DFT results

- a regular Si-Si bond with added H and Cl near the interface of SiO2 on Si(001) (model 2), 1.9 Å into the Si from interface 1: HISS (remark: one site in one model; one charge is only metastable; the same calculation in HSE06 missed its lab check) +2/+1 CTL with respect to the VBM of Si -0.23 eV, +2/0 CTL with respect to the VBM of Si -0.86 eV, +1/0 CTL with respect to the VBM of Si -1.50 eV